crystal, symmetry, case, functional, result
SrO2, "Immm, No. 71", "ε_[100] = +2%, uniaxial", HSE06, largest O–ligand distance in the first coordination shell 1.483 angstrom; mean ε_trans -0.708 %
Sc2AlN3, "I4/mmm, No. 139", +2% (001) biaxial strain, HSE06, calculated electronic band gap 1.33 eV
Cs2HfCl4Br2, I4/mmm, -, r2SCAN, atomic volume 33.7 Å^3/atom
NaCuHgSnSe4, "I-4, No. 82", -, HSE06, calculated min. direct gap 0.972 eV